## Fr2RbBiH2F4 (I4/mmm)
PET-MAD-S 1.6 (machine-learned potential) results
remark: doubtful: the cell and its end members may not have kept one structure
mixing energy relative to Fr2RbBiF6 and Fr2RbBiH6 in the Fm-3m structure: 31.91 meV atom⁻¹